First-principles data

According to RPBE+D3, BeAu4S6 (space group R-3m, rhombohedral) has an electronic density of states near the Fermi level (within about 0.4 eV) of 0.319 states/eV per atom.
According to PBE, Ti2NbVO8 (space group Cmm2, orthorhombic) (+3.6% axial strain along [010] at fixed cross-section) (remark: doubtful: the average over energy may be far from the value at the Fermi level itself, and can even change the other way) has an electronic density of states near the Fermi level (within about 0.4 eV) of 0.345 states/eV per atom and a spin polarization P close to the Fermi level of 86.72 %.